crystal  symmetry  method  result  measured
zincblende iron mononitride  F-43m, #216  PBE  DOS near E_F (about ±0.2 eV) 0.652 states/eV per atom; mean Fermi velocity ⟨v_F⟩ 3.644 10⁵ m/s  -
ZnSiO3 (zinc metasilicate)  Pmn21, #31  PBE  lattice parameter a 2.941 Å; unit-cell parameter b 4.883 Å; c 9.883 Å; density 3.311 g cm⁻³; mean nearest-neighbour distance 1.669 Å  ZnSiO3 (amorphous): density 3.86 g/cm³ (glass)